Calculated properties

the ZnPt₅Rh₄(101) surface (P4/mmm) (5.4 Å film) was studied in HISS (remark: doubtful: it includes the strain energy of another functional's geometry), where its surface energy equals 2.1 J/m².